crystal	space group	system	theory	remark	energy of formation [eV per atom]	measured
rhombohedral K₂SrCr₂O₈	R-3m	-	DFT-HSE06	-	-2.02	-
orthorhombic tungsten(IV) telluride	Pnma	-	HSE06+D3(BJ)	-	-0.14	WTe2 (Pmn21): formation enthalpy = -38 kJ/mol (single crystal, 298.15 K, fluorine combustion calorimetry)
monoclinic V₂GeO₆	C2/m	-	DFT-PBEsol	-	-2.13	-
monoclinic ordered Al₀.₆₂₅In₀.₃₇₅Sb₀.₅As₀.₅	Cm	-	PBEsol+D3(BJ)	doubtful: it includes the strain energy of another functional's geometry	0.03	-
trigonal ordered LiNbSe₁.₅S₀.₅	P3m1	-	MACE-MPA-0 (machine-learned potential)	-	-1.12	-
tetragonal Ru₃Pt₅	P4/mmm	-	DFT-r2SCAN	-	0.02	-
cubic NiRh₃Al₈	Pm-3m	-	DFT-PBEsol	-	-0.59	-
La2Pd4Pt2Ga	C2/m	-	MACE-MPA-0 (machine-learned potential)	-	-0.88	-
monoclinic IrCo₃Te₈	C2/m	2D sheet, 1 ML	rVV10	-	0.04	-
tetragonal MoIr₄Rh₂Ga	P4/mmm	-	DFT-HSE06	-	-0.40	-
monoclinic Co₂Ag₂CuRu	C2/m	-	MACE-MPA-0 (machine-learned potential)	-	0.42	-
triclinic Zr₂Ti₂Nb₂Ni₉	P1	-	DFT-PBEsol	-	-0.26	-
cubic NiCuAl₂	Fm-3m	-	DFT (LDA)	doubtful: it includes the strain energy of another functional's geometry	-0.47	-
tetragonal PtZn₃	I4/mmm	-	MACE-MPA-0 (machine-learned potential)	-	-0.40	-
orthorhombic Ca₂CdAs₂	Cmc2₁	-	DFT-HSE06	-	-1.05	-
tetragonal ScHfN₂	P4/mmm	-	PET-OMat-S (machine-learned potential)	-	-1.97	-
Cs2CuAuCl6	I4/mmm	-	DFT-HSE06	-	-1.19	-
rhombohedral CsAcS₂	R3m	-	r²SCAN+rVV10	-	-2.23	-
monoclinic Mo₃S₄Te₂	Cm	-	r²SCAN+rVV10	-	-0.78	-
cubic MgTaIrZn	F-43m	-	MACE-MPA-0 (machine-learned potential)	-	-0.28	-
Mg4TiPt5	P4/mmm	-	DFT-r2SCAN	-	-0.92	-
tetragonal ordered Hf₂Sn₀.₅Ge₀.₅	P4/mcc	-	SevenNet-0 (machine-learned potential)	-	-0.45	-
cubic CrMo₃Fe₁₆Rh₄	P-43m	-	MACE-MPA-0 (machine-learned potential)	-	-0.01	-
triclinic ordered ZnAl₀.₇₅In₀.₂₅NO	P1	-	MACE-MPA-0 (machine-learned potential)	-	-1.34	-
monoclinic ordered Li₂Zr₀.₅Ti₀.₅O₃	C2	-	DFT-r2SCAN	-	-2.97	-
Ba3Sr2Pd	Immm	-	PET-OMat-S (machine-learned potential)	-	-0.21	-
Sc2Se	P63/mmc	-	SOGGA	doubtful: it includes the strain energy of another functional's geometry	-1.00	-
Na3TaS4	I-42m	-	DFT-HSE06	-	-1.24	-
orthorhombic YNiAs	Cmcm	-	DFT-PBEsol	-	-1.11	-
tetragonal AuZn₂Ga	P4/mmm	-	DFT-r2SCAN	-	-0.10	-
trigonal MgYAlGe₂	P3m1	-	DFT-HSE06	doubtful: it includes the strain energy of another functional's geometry	-0.57	-
orthorhombic SrScAgSe₃	Cmcm	-	DFT-r2SCAN	-	-1.61	-